Q: What does OFR2 give for U2AsN2 in P-3m1?
A: The density of states within about 0.2 eV of the Fermi energy is 1.024 states/eV per atom, the spin polarization near EF is 86.35 % and the largest local spin magnetic moment μ_spin is 1.474 Bohr magnetons.
When it is measured, the ordered moment is 1.3 μB (for U, 4.2 K).

Q: What does MS1 give for the (001) surface of HfCoGe in Pnma (14.2 Å film)?
A: The density of states within about 0.2 eV of the Fermi energy is 0.796 states/eV per atom.

Q: What does PBEsol+SOC give for the (110) surface plane of Ag3Ti2 in P4/nmm (4.7 Å film)?
A: The density of states within about 0.2 eV of the Fermi energy is 1.097 states/eV per atom, the largest local spin magnetic moment μ_spin is 0.838 Bohr magnetons and the largest orbital moment magnitude on any atom is 0.013 Bohr magnetons.

Q: What does r2SCAN meta-GGA give for the (110) surface plane of GaZnPdRu in F-43m (4.2 Å film)?
A: The density of states within about 0.2 eV of the Fermi energy is 0.800 states/eV per atom.

Q: What does HSE06 hybrid DFT give for ordered PtGe0.5Sn0.5 in Pmmn?
A: The density of states within about 0.2 eV of the Fermi energy is 0.288 states/eV per atom.

Q: What does DFT (PBEsol) give for the (110) surface plane of Sn4AuPd2 in C2/m (7.5 Å film) (remark: doubtful)?
A: The density of states within about 0.2 eV of the Fermi energy is 0.495 states/eV per atom.

Task: estimate the DFT (PBEsol) result for the (110) surface plane of BiPdMg2 in P4/mmm (7.0 Å film).
Answer: density of states within about 0.2 eV of the Fermi energy 0.277 states/eV per atom

Q: What does DFT (PBEsol) give for HfCoGe2 in P4/nmm?
A: The density of states within about 0.2 eV of the Fermi energy is 0.524 states/eV per atom, the Hill-averaged shear modulus GH is 84.52 GPa, the polycrystalline Young's modulus (Hill) is 212.3 GPa, the stiffness matrix element C11 is 235.5 GPa, the stiffness matrix element C12 is 100.3 GPa and the stiffness matrix element C13 is 108.9 GPa.